When the reaction AlH2(Cp)* → AlH(Cp)* + H* on Al/Rh-terminated RhAl(110) is calculated with optB88-vdW//rev-vdW-DF2 (remark: the same calculation in rev-vdW-DF2 missed its lab check), the ETS − EIS, with the adsorbed reactant as initial state is 0.07 eV and the apparent activation energy relative to the gas-phase reactant is -2.96 eV.
We ran RPBE//rev-vdW-DF2 on the dissociation of adsorbed CHOH into adsorbed HCO and H on the Al/Co-terminated CoAl(110) surface and found that its ETS − EIS, with the adsorbed reactant as initial state is 0.50 eV.
We ran optB88-vdW//rev-vdW-DF2 on the reaction RuH2(PF3)3* → RuH(PF3)3* + H* on Ru/Si-terminated CsCl-type RuSi(110) (remark: the same calculation in rev-vdW-DF2 missed its lab check) and found that its ETS − EIS, with the adsorbed reactant as initial state is 0.41 eV.
When Ti(CH3)Cl* dissociation into TiCl* and CH3* on the N/Ti-terminated TiN(100) surface is calculated with RPBE//rev-vdW-DF2, the ETS − EIS, with the adsorbed reactant as initial state is 1.52 eV.
We ran r2SCAN+rVV10//rev-vdW-DF2 on the splitting of surface-bound SiI3OC(CH3)(CHC(CH3)(O)) into surface-bound acac and SiI3 fragments on the RhSi(011) slab terminated by silicon (structure type MnP, cell edges b < a < c) (acac: acetylacetonate) (remark: the same calculation in rev-vdW-DF2 missed its lab check; a lower, chelated state may have been missed; only an estimate, as no saddle converged; a reactant or product has no intact minimum; further bonds break past the saddle) and found that its ETS − EIS, with the adsorbed reactant as initial state is 0.71 eV.
We ran RPBE//rev-vdW-DF2 on the splitting of Al(CH3)3Br* into Al(CH3)2Br* and CH3* on the Al3Ta(110) surface with aluminum as the outermost layer and found that its ETS − EIS, with the adsorbed reactant as initial state is 0.35 eV.
We ran optB88-vdW//rev-vdW-DF2 on the dissociation of SiI3OC(CH3)(CHC(CH3)(O))* into acac* and SiI3* on Si-terminated PtSi(011) (b < a < c setting) (acac: acetylacetonate) (remark: the same calculation in rev-vdW-DF2 missed its lab check; a lower, chelated state may have been missed; only an estimate, as no saddle converged) and found that its ETS − EIS, with the adsorbed reactant as initial state is 1.19 eV.
We ran RPBE//rev-vdW-DF2 on the CF3C(O)2CHC(CF3)O* fragmentation step giving CHC(CF3)O* + CF3C(O)O* on an Ir(211) slab and found that its ETS − EIS, with the adsorbed reactant as initial state is 0.45 eV.